First-principles data

Sr$_{6}$RhPt in Amm2 / r2SCAN+rVV10 / calculated monolayer energy gap 0.00 eV
Th$_{3}$In$_{5}$ in Cmcm, (111) surface plane, terminated by In over In and Th / r2SCAN meta-GGA / work function φ 3.98 eV
diopside-type CaMgGe$_{2}$O$_{6}$, point defect Eu$_{Ca}$ / HSE06 hybrid DFT / (+1/0) charge transition level above the VBM 3.43 eV / donor ionization energy (+1/0) 1.74 eV
hexagonal La2O3 in P-3m1, Y on La's site next to Zr on La's site / HSE06 hybrid DFT (remark: a level of Zr_La(0) may be missing) / binding energy E$_{b}$ for neutral defects (positive = bound) 0.15 eV